DFT results

compound & functional & remark & reaction energy (each species adsorbed separately) [eV] \\
\hline
the reaction CNH2* → CNH* + H* on Si-terminated CoSi2(111) & rev-vdW-DF2 & not checked against measurements & 0.16 \\
the reaction CH3CHC* → CH2CHC* + H* on Rh(111) & r²SCAN+rVV10//rev-vdW-DF2 & not checked against measurements; the slab's lower magnetic state isn't used & 0.00 \\